{"formula": "hexagonal Si", "sg": "P63/mmc, no. 194", "case": "substitutional boron atom occupying the silicon site at the (0001) stacking fault of type I3 (T2), charge -1", "xc": "r2SCAN (VASP)", "remark": "not checked against measurements", "segregation energy (on the site nearest the fault plane, negative if bound) [eV]": -0.016, "segregation energy (on the lowest site near the fault, negative if bound) [eV]": -0.050}
{"formula": "InGaZnO4 in the amorphous state", "case": "O atom (bonded to 2 In and 1 Zn; 3.93 Å from the defect) at an O vacancy (charge +2; the missing O was bonded to 3 In; nearest metals In at 2.1 Å, In at 2.2 Å, In at 2.2 Å, Zn at 3.0 Å and In at 3.2 Å)", "xc": "HSE06 on r2SCAN geometries", "remark": "such values missed their lab check; a learned potential made the glass", "quadrupole coupling C_Q of ¹⁷O [MHz]": 2.99}